{"formula": "Ca2Ti3O8", "sg": "C2/m", "xc": "HSE06 hybrid DFT", "theoretical E_gap [eV]": 4.42}
{"formula": "AlC₈NSi₈", "sg": "P3m1", "xc": "r2SCAN+rVV10", "theoretical E_gap [eV]": 1.18}
{"formula": "BeH2", "sg": "P42/mnm", "xc": "HSE06 hybrid DFT", "theoretical E_gap [eV]": 4.42}
{"formula": "Bi₁₄O₂₄S", "sg": "Cm", "xc": "HSE06 hybrid DFT", "theoretical E_gap [eV]": 4.04}
{"formula": "KBa2SiO4F", "sg": "I4/mcm", "xc": "G0W0 with spin-orbit coupling", "theoretical E_gap [eV]": 7.09}
{"formula": "RaS₂SeSn", "sg": "Pnma", "xc": "HSE06+D3", "theoretical E_gap [eV]": 1.20}
{"formula": "cubic Y2O3", "sg": "Ia-3", "experiment": "band gap 5.6 eV (cubic)", "xc": "HSE06 hybrid DFT", "theoretical E_gap [eV]": 5.65}
{"formula": "BrH₂HgN", "sg": "Pmma", "xc": "HSE06 hybrid DFT", "theoretical E_gap [eV]": 3.23}